With r²SCAN+rVV10, we obtain for In7Te (space group Fm-3m) an enthalpy of formation of -0.02 eV per atom.

Calculations on InCuPt2 (space group P4/mmm, no. 123) with r²SCAN yield an enthalpy of formation of -0.43 eV per atom.

With r²SCAN, we obtain for TiSnO4 (space group P-421m) an enthalpy of formation of -2.55 eV per atom.

Calculations on NbP (niobium monophosphide) (space group I4_1md, no. 109) with r²SCAN yield an enthalpy of formation of -1.11 eV per atom.

Calculations on BeLi2I4 (space group I-42m, no. 121) with r²SCAN+rVV10 yield an enthalpy of formation of -1.05 eV per atom.

Calculations on Sn3Mn2O8 (space group P6_3mc, no. 186) with r²SCAN yield an enthalpy of formation of -1.82 eV per atom.

Calculations on BiLi3O4 (space group P2/c, no. 13) with r²SCAN yield an enthalpy of formation of -1.67 eV per atom.

Calculations on VSnO4 (space group P-1, no. 2) with r²SCAN+U yield an enthalpy of formation of -2.17 eV per atom.